First-principles data

DFT (r2SCAN) gives a neutral vacancy on the N sublattice (site 2 of 6) in W$_2$MoAl$_3$N$_6$ in P3m1 (48 atoms/cell) a mean density of states in a window of roughly ±0.4 eV centred on E$_F$ of 0.273 states/eV per atom, a spin polarisation near the Fermi level of -20.97 % and a maximum local spin moment of 0.377 μ_B.

SCAN predicts that a neutral La vacancy in LaNbO4 in P21 (24-atom cell) has a total magnetization of the cell of 3 μ_B and a maximum local spin moment of 0.667 μ_B.

r²SCAN+rVV10 predicts that a CoNi$_2$Cu$_5$(11$\bar{2}$0) slab in R3m (5.0 Å thick) has a workfunction of 4.4 eV.

DFT-PBEsol gives ordered PbS$_{0.25}$Se$_{0.5}$Te$_{0.25}$ in P4/mmm an enthalpy of formation of -0.5 eV per atom.

r²SCAN+D3(BJ) predicts that TiTaAl4 in I-4m2 has a mean density of states in a window of roughly ±0.4 eV centred on E$_F$ of 0.450 states/eV per atom.

SevenNet-l3i5 (machine-learned potential) gives Fe6Ga2Al in C2/m a cell volume per atom of 13 Å³ per atom.

DFT (r2SCAN) predicts that a Co$_3$AgCu$_3$(11$\bar{2}$0) slab in R3m (3.8 Å thick) has a total magnetic moment per atom of 0.8 μB/atom.

PET-OMAD-S (machine-learned potential) predicts that YHf$_2$N$_3$ in P$\bar{3}$m1 has a G$_{VRH}$ of 157.8 GPa, an isotropic Young's modulus in the Voigt–Reuss–Hill (VRH) scheme of 386.4 GPa, a second-order elastic constant C$_{11}$ of 436.7 GPa, a second-order elastic constant C$_{12}$ of 123.0 GPa, a second-order elastic constant C$_{13}$ of 148.4 GPa and a second-order elastic constant C$_{33}$ of 388.9 GPa.

DFT (r2SCAN) gives a neutral Ru-on-W antisite in WMo$_2$Ru$_5$ in Fmm2 (32 atoms/cell) a mean outward displacement of first-shell atoms from the defect site of -0.023 Å and a largest atomic shift in the host crystal of 0.078 Å.

DFT (r2SCAN) predicts that As substituting for N in Zr6NO in R-3 (1 in 4) has a substitution energy E$_{sub}$ of 3.0 eV.

r²SCAN+SOC gives a Zr-for-Ca substitution (12-fold site) in Ca$_3$Zn$_2$Ga$_9$ in C2/m (site fraction 1/6) a mean density of states in a window of roughly ±0.4 eV centred on E$_F$ of 0.298 states/eV per atom.

PET-MAD-S 1.6 (machine-learned potential) predicts that CaScSe2 in P4/nmm has a B$_0$ of 62 GPa.

DFT-PBEsol gives ZrMn$_3$In$_6$ in Pm a calculated energy gap of 0.0 eV.

DD-RSH-CAM predicts that Ba2CrNbO6 in Fm-3m (remark: not the ground state) has a calculated width of the largest electronic gap close to E$_F$ of 4.674 eV, a calculated HOMO-LUMO gap of 4.674 eV and a maximum local spin moment of 2.671 μ_B.

DFT-PBEsol gives Ti$_4$GeN$_3$ in P6$_3$/mmc a second-order elastic constant C$_{33}$ of 387.8 GPa, a second-order elastic constant C$_{44}$ of 161.9 GPa and an isotropic Poisson ratio (VRH) of 0.242.

GFN1-xTB (tight binding) gives TaW$_3$S$_5$Se$_3$ in P1 a mean density of states in a window of roughly ±0.4 eV centred on E$_F$ of 0.391 states/eV per atom.

BEEF-vdW gives a Sb-for-Mg substitution in Ba$_2$MgMoO$_6$ in Fm$\bar{3}$m (site fraction 1/4) a total magnetization of the cell of 2.924 μ_B and a maximum local spin moment of 0.757 μ_B.

rVV10 predicts that a neutral S vacancy (site 2 of 3) in TiMn2S6 in P-3m1 (36-atom cell, from the pure elements) has a formation energy E$_f$ of 1.8 eV.

DFT (r2SCAN) predicts that Au$_6$CuInSn$_8$ in P$\bar{3}$m1 (remark: doubtful) has a mean density of states in a window of roughly ±0.4 eV centred on E$_F$ of 0.329 states/eV per atom.

rev-vdW-DF2 predicts that an I-for-Se substitution (site 2 of 4) in ordered Hf$_{0.5}$Zr$_{0.5}$SnSe$_4$ in P$\bar{3}$m1 (site fraction 1/24) (remark: doubtful) has a total magnetization of the cell of 0.085 μ_B and a maximum local spin moment of 0.006 μ_B.

r²SCAN+SOC predicts that a TiAuAl(110) slab in F$\bar{4}$3m (10.7 Å thick) has a workfunction of 4.2 eV.

WC gives Ni$_7$Zn in Fm$\bar{3}$m a mean density of states in a window of roughly ±0.4 eV centred on E$_F$ of 1.307 states/eV per atom, a spin polarisation near the Fermi level of -44.74 % and a maximum local spin moment of 0.528 μ_B.

MEAM (force field) predicts that the (010) surface of Ag5Cu4 in Fmmm (6.1 Å film) has an E$_{surf}$ of 1.1 J m-2.

r²SCAN+SOC gives a LaSnSe(100) slab in I4/mmm (4.2 Å thick) a workfunction of 4.6 eV.